First-principles data

SevenNet-l3i5 (machine-learned potential) gives tetragonal UMo4C4 (I4/m) a Hill shear modulus of 66.82 GPa, a Hill-averaged Young's modulus of 181.4 GPa, a C11 of 388.6 GPa, a C12 of 183.8 GPa, a C13 of 156.1 GPa and a C33 of 227.8 GPa.
AM05 predicts that tetragonal BaAu2AlSn (P4/nmm) (at 1.5 GPa) has an electronic density of states near the Fermi level (within about 0.2 eV) of 0.561 states/eV per atom.
BEEF-vdW predicts that CrNi2Al3 (P4/mmm) (-1% biaxial strain in the (001) plane) (remark: not the ground state) has an electronic density of states near the Fermi level (within about 0.4 eV) of 0.637 states/eV per atom and a maximum atom-resolved spin moment of 2.051 μB.
r2SCAN0 gives orthorhombic Cd2HgZnSe4 (Ima2) a theoretical energy gap of 2.02 eV.